formula & case & method & CBM depth below vacuum [eV] \\
\hline
BiIn₂SbTe₆ & 2D sheet, +2% uniaxial strain along the shortest lattice vector & GGA-PBEsol & 5.2 \\